Simulation summary

formula	system	functional	remark	ΔH_298 with respect to the isolated reactants [kJ mol⁻¹]
product complex of the gas-phase ligand exchange Pt(CH3)3Cp + AlH3 → PtH(CH3)2Cp + AlH2(CH3)	total electron spin 0	r2SCAN-D4//ωB97X-D3(BJ)	not checked against measurements	-111.4
the reactant complex of the gas-phase addition Ta((CH3)3CN)(N(CH3)2)3 + NH3 → Ta((CH3)3CNH)(N(CH3)2)3(NH2)	singlet	r2SCAN-D4//ωB97X-D3(BJ)	not checked against measurements	-29.0
the reactant complex of the gas-phase silylation RhCl3 + Si2H6 → Rh(SiH3)Cl2 + SiH3Cl	singlet	PBE0-D3(BJ)//ωB97X-D3(BJ)	not checked against measurements; a ground state's spin is unsure	-113.4
reactant complex of the gas-phase protolysis Pt(acac)2 + CH3OH → Pt(CH3O)(acac) + Hacac	singlet; Hacac: acetylacetone (enol), acac: acetylacetonate	r2SCAN-D4//ωB97X-D3(BJ)	not checked against measurements	-29.4
the product complex of the gas-phase silylation Co(CH2CHCH2)(CO)3 + SiH4 → Co(SiH3)(CO)3 + CH3CHCH2	singlet	PBE0-D3(BJ)//ωB97X-D3(BJ)	not checked against measurements	-74.0
product complex of the gas-phase ligand exchange WF6 + Al(N(CH3)2)3 → W(N(CH3)2)F5 + Al(N(CH3)2)2F	total electron spin 0	r2SCAN-D4//ωB97X-D3(BJ)	not checked against measurements	-157.0
entrance-channel complex of the gas-phase Co(CO)2(NO) + HI → CoHI(CO)2(NO) oxidative addition	total electron spin 0	ωB97M-V//ωB97X-D3(BJ)	not checked against measurements; spin-contaminated	-44.0
product complex for the gas-phase ligand-exchange reaction PtCl2(CO)2 + Zn(C2H5)2 → Pt(C2H5)Cl(CO)2 + Zn(C2H5)Cl	total electron spin 0	PBE0-D3(BJ)//ωB97X-D3(BJ)	not checked against measurements	-156.6
the product complex of the gas-phase ligand exchange MoCp2Cl2 + AlH3 → MoHCp2Cl + AlH2Cl	singlet	PW6B95-D3(BJ)//ωB97X-D3(BJ)	not checked against measurements	-236.7
reactant complex of the gas-phase ligand exchange ZnCl2 + SiH3N(CH3)2 → Zn(N(CH3)2)Cl + SiH3Cl	total electron spin 0	r2SCAN-D4//ωB97X-D3(BJ)	not checked against measurements	-92.0
intermediate of the gas-phase ligand exchange Cu(acac)2 + AlH(CH3)2 → CuH(acac) + Al(acac)(CH3)2	doublet, with both the old and the new bonds; acac: acetylacetonate	PBE0-D3(BJ)//ωB97X-D3(BJ)	not checked against measurements	-126.1
reactant complex (RC) for Si(OCH3)3(CH2CH2CH3) + SiF(OSiH3)3 → SiF(OCH3)2(CH2CH2CH3) + Si(OCH3)(OSiH3)3 in the gas phase	singlet; second reactant: a molecular model of a fluoride; surface modeled: silica	PW6B95-D3(BJ)//ωB97X-D3(BJ)	not checked against measurements	-38.6
the reactant complex of the gas-phase oxidative addition IrCl(CO)2 + NH3 → IrH(NH2)Cl(CO)2	singlet	PW6B95-D3(BJ)//ωB97X-D3(BJ)	not checked against measurements	-155.5
ligand-exchange intermediate for MoO2I2(g) + AlCl3(g) → MoO2ClI(g) + AlCl2I(g)	2S+1 = 1, both reactant-side and product-side bonds present	r2SCAN-D4//ωB97X-D3(BJ)	not checked against measurements	-33.4
the reactant complex of the gas-phase ligand exchange NbBr5 + AlH(CH3)2 → NbHBr4 + Al(CH3)2Br	singlet	ωB97M-V//ωB97X-D3(BJ)	not checked against measurements	-32.0
intermediate of the gas-phase ligand exchange Ir(acac)(cod) + BH3 → IrH(cod) + BH2OC(CH3)(CHC(CH3)(O))	singlet, with both the old and the new bonds; acac: acetylacetonate, cod: 1,5-cyclooctadiene	r2SCAN-D4//ωB97X-D3(BJ)	not checked against measurements	-96.4
the reactant complex of the gas-phase insertion SiH2Cl2 + SiH2 → SiH3SiHCl2	singlet	r2SCAN-D4//ωB97X-D3(BJ)	not checked against measurements	-46.8
entrance-channel complex of the gas-phase RhCl(PF3)2 + H → Rh(PF3)2 + HCl abstraction	S = 1/2	ωB97M-V//ωB97X-D3(BJ)	not checked against measurements	-179.7
the reactant complex of the gas-phase oxidative addition RhCp(CO) + CH3CH2I → Rh(C2H5)CpI(CO)	singlet	PBE0-D3(BJ)//ωB97X-D3(BJ)	not checked against measurements	-127.4
reactant complex of the gas-phase reaction Si(CH3)2(N(CH3)2)2 + Si(OH)2(OSiH3)2 → Si(CH3)2(N(CH3)2)(OSi(OH)(OSiH3)2) + HN(CH3)2	singlet; second reactant: a molecular model of a geminal silanol; surface modeled: silica	ωB97M-V//ωB97X-D3(BJ)	not checked against measurements	-51.5
the reactant complex of the gas-phase reaction HfCpCl3 + SiH(NH2)3 → HfHCpCl2 + SiCl(NH2)3	singlet; second reactant: a molecular model of a hydride on nitride; surface modeled: silicon nitride	r2SCAN-D4//ωB97X-D3(BJ)	not checked against measurements	-60.3
reactant complex (RC) for MoOF4 + C6H5OH → MoO(OC6H5)F3 + HF in the gas phase	singlet; second reactant: a molecular model of a phenolic hydroxyl; surface modeled: an oxidised carbon mask, or a resist	PW6B95-D3(BJ)//ωB97X-D3(BJ)	not checked against measurements	-55.4
reactant-side complex on the gas-phase potential energy surface for MoO2Br2 + Si(OH)2(OSiH3)2 → MoO(OSi(OH)(OSiH3)2)(OH)Br2	singlet; second reactant: a molecular model of a geminal silanol; surface modeled: silica	ωB97M-V//ωB97X-D3(BJ)	not checked against measurements	-44.8
product complex (PC) for the abstraction MoCl5(g) + SiH3(g) → MoCl4(g) + SiH3Cl(g)	triplet electronic state	r2SCAN-D4//ωB97X-D3(BJ)	not checked against measurements	-255.3